First-principles data

Crystal	Space group	Case	Functional	Remark	Result
Zr4IrCu	P4/mmm	-	MACE-MPA-0 (machine-learned potential)	-	C44 72.13 GPa; maximum phonon frequency at Γ (simulation cell) 208.8 cm-1; VRH Poisson's ratio 0.344; vL (polycrystal) 4.934 km/s; speed of sound (shear waves, polycrystal) 2.408 km/s; Debye temperature derived from elastic moduli 299.2 K
Fe3Ir4Cu	P4/mmm	-	DFT-PBEsol	not the ground state	net spin moment 0.69 μB per atom
Nb4Pt	#166	-	DFT (r2SCAN)	-	E_form -0.23 eV per atom
U2BiSbTe2	#11	2 + 2 superlattice	MACE-MPA-0 (machine-learned potential)	-	mean atomic volume 29.0 Å³ per atom
Ti2Ta2C3	#12	-	PET-OMAD-S (machine-learned potential)	-	E_form -0.84 eV per atom
NbMoRu2Co2	#187	1 + 1 superlattice	DFT-PBEsol	-	E_form -0.14 eV per atom
MgZnC	F-43m	1 + 1 superlattice	DFT-PBEsol	-	calculated band gap 0.74 eV
NaLiTi2S4	#10	1 + 1 superlattice	r2SCAN+rVV10	-	mean atomic volume 16.9 Å³ per atom
Cr2Ir2CoNi	P-1	2 + 2 superlattice	DFT-PBEsol	-	electronic density of states near the Fermi level (within about 0.4 eV) 0.936 states/eV per atom
Y6ZnCdN2	#51	2 + 2 superlattice	PET-OMat-S (machine-learned potential)	-	E_form -0.79 eV per atom
TaNb2WGa2	#99	1 + 1 superlattice	PET-OMat-S (machine-learned potential)	-	mean atomic volume 17.0 Å³ per atom
PtAuIn3	#13	2 + 2 superlattice	DFT (r2SCAN)	-	E_form -0.38 eV per atom
ScAlTe3	#44	1 + 1 superlattice	DFT-PBEsol	-	E_form -0.57 eV per atom
CdZn5Se6	#146	-	DFT (r2SCAN)	-	volumetric mass density 5.334 g/cm3; ⟨dNN⟩ 2.468 Å; cell parameter a 7.024 Å; unit-cell edge length c 19.96 Å; mean interatomic distance between selenium and its 4 nearest neighbouring atoms 2.489 Å
InGaP2	#156	1 + 1 superlattice	DFT-PBEsol	-	bulk modulus K 73 GPa
CdHgAs2P2	#5	1 + 1 superlattice	hybrid DFT (HSE06)	-	calculated band gap 0.46 eV